Computed values

At the DFT (r2SCAN) level, Sc3PtC4 (space group Immm) shows a DOS at E_F of 0.17 per eV per atom.

According to DFT (r2SCAN), Ni3SnSe2S2 (space group C2) has a DOS at E_F of 0.35 per eV per atom.

At the DFT (r2SCAN) level, La3AgZn8 (space group #160) shows a DOS at E_F of 0.46 per eV per atom.

According to DFT (r2SCAN), Zr4Ni3Rh (space group Pmm2) has a DOS at E_F of 0.68 per eV per atom.